At the hybrid DFT (HSE06) level, tetragonal Au$_{2}$MgSc (#123) shows a DOS within ~0.2 eV of E$_{F}$ of 0.427 states/eV per atom and an average v$_{F}$ of 7.848 10⁵ m/s.
According to hybrid DFT (HSE06), Mg2CdZnS4 (Cm) has an electron effective mass of 0.23 mₑ.
At the HSE12s level, trigonal AlIn$_{2}$NSb$_{2}$ (#156) (at 6 GPa) shows a DOS within ~0.2 eV of E$_{F}$ of 0.102 states/eV per atom.
At the mTASK level, MgYIr2Ge2 (P-3m1) shows a calculated energy band gap of 0.00 eV.
According to SevenNet-0 (machine-learned potential), orthorhombic NbNiTi (#46) has an E$_{form}$ of -0.28 eV per atom.
At the DFT (r2SCAN) level, MgZnO2 (P-4m2) (-1.5% biaxial strain in the (001) plane) shows a V/N of 11.7 Å³ per atom.
According to DFT (LDA), orthorhombic GeO$_{8}$Ti$_{3}$ (#21) has a V/N of 10.9 Å³ per atom.
According to hybrid DFT (HSE06), orthorhombic AuCuGe$_{2}$La$_{2}$Zn$_{4}$ (#38) has a DOS within ~0.4 eV of E$_{F}$ of 0.330 states/eV per atom, a max. Γ phonon freq. (computed cell) of 229.5 cm⁻¹ and a ΔE$_{mix}$ vs. I4mm LaAuZn$_{2}$Ge and I4mm LaCuZn$_{2}$Ge of -0.108 meV per atom.